a bilayer of WSSe (Se-W-S from the bottom) on WSSe (S-W-Se from the bottom) in AbA AbA stacking (under a vertical pressure of 1 GPa, sites lettered from the bottom, anions in capitals) was studied in HSE06-D3(BJ) on r2SCAN+rVV10 geometries (remark: not checked against measurements; sensitive to the layer spacing, which this method didn't relax), where its H − H(AbA BcB) equals 159.14 meV per unit cell.
a bilayer of MoSSe (S-Mo-Se from the bottom) on MoSSe (Se-Mo-S from the bottom) in AbA AbA stacking (under a vertical pressure of 1 GPa, sites lettered from the bottom, anions in capitals) was studied in DFT-LDA (remark: not checked against measurements), where its H − H(AbA BcB) equals 118.38 meV per unit cell and its vertical distance between the nearest atomic planes of adjacent layers equals 3.463 angstrom.